DFT results

BiInTe3 in P2_1/m / PET-OMAD-S (machine-learned potential) / formation enthalpy -0.22 eV atom⁻¹
AuAlTe2 in I-42d / rSCAN / calculated energy band gap 0.73 eV
V2MoZn in P4/nmm / r2SCAN meta-GGA / mass per unit volume 7.661 g/cm³ / average nearest-neighbor distance ⟨dNN⟩ 2.616 Å / cell parameter a 3.083 Å / unit cell dimension c 12.01 Å / mean bond length between the Zn site and its 14 nearest neighbours 2.842 Å
Hf5Ga2C3 in R-3m / PET-OMAD-S (machine-learned potential) / c44 106.4 GPa / Poisson's ratio (Voigt–Reuss–Hill average) 0.214 / longitudinal sound speed in the polycrystalline material 4.895 km s⁻¹ / polycrystalline shear wave velocity 2.953 km s⁻¹ / Debye temperature (elastic) 392.1 K
Ta2CB in P-3m1 / r2SCAN meta-GGA / calculated energy band gap 0.00 eV
Sb3As in R-3m / r2SCAN meta-GGA (remark: without LO-TO splitting) / highest optical phonon frequency at Γ 191 cm-1
LiGaSe2 in P-4m2, on the lattice of LiGaS2 / MGGAC / calculated energy band gap 3.07 eV [measured: unstrained LiGaSe2 (Pna21): band gap = 3.57 eV]
InGa3P2Sb2 in C2 / revPBE0 / volume per atom 25.9 Å³/atom
K2YO6Br in Fm-3m / r2SCAN meta-GGA / conduction-band effective mass 0.57 m0
Ba3Sn2O7 in Cmmm / r²SCAN+D3(BJ) (remark: doubtful: it includes the strain energy of another functional's geometry) / formation enthalpy -2.54 eV atom⁻¹
La2MoWN6 in Pm / DFT-LDA / volume per atom 12.5 Å³/atom
SrCa3Te2S2 in Cmmm / r2SCAN meta-GGA (remark: without LO-TO splitting) / highest optical phonon frequency at Γ 264 cm-1